{"compound": "tetragonal (P42/nmc) HfO2 with Sc on 6.25% of the cation sites and compensating vacancies on 1.56% of the O sites", "system": "clamped to the polar phase's (111) plane at 0% biaxial strain, in its own lowest orientation, one quasi-random Hf30Sc2O63 cell", "method": "r²SCAN+rVV10", "remark": "the tetragonal cell is distorted, and is tetragonal only on average", "mean bond length around Sc [Å]": 2.131}